At the DFT-r2SCAN level, Sr2AuIn6 (space group P-3m1) shows a bulk modulus B0 of 46 GPa. At the DFT-r2SCAN level, K2OsCdH6 (space group P-3m1) shows a VB1–VB2 splitting of 0.00 eV. At the DFT-r2SCAN level, VBiEu₂O₆ (space group Cmc2₁, no. 36) shows a magnitude of e²qQ/h at the Bi site of 276 MHz, a maximum bismuth nuclear quadrupole resonance (NQR) frequency of 45.7 MHz, a vanadium electric field gradient (Vzz) of -3.47 ×10²¹ V/m², an EFG asymmetry parameter η at the V site of 0.74, a magnitude of e²qQ/h at the V site of 4.36 MHz and a maximum vanadium nuclear quadrupole resonance (NQR) frequency of 0.880 MHz. At the DFT-r2SCAN level, Sr2TaN3 (space group Cmcm) shows a conduction-band effective mass along c of 0.35 m_0, an electron effective mass along [100] of 0.54 m_0 and a me*[010] of 1.4 m_0.